Simulation summary

## Im-3m Cr(100) on Fm-3m SrS(100)
r2SCAN+rVV10 results
shortest distance across the interface: 3.47 Å
interface dipole potential step ΔV: 1.50 eV

## Fm-3m Rh2P(110) on F-43m ZnS(110)
r2SCAN+rVV10 results
shortest distance across the interface: 2.35 Å
interface dipole potential step ΔV: 0.216 eV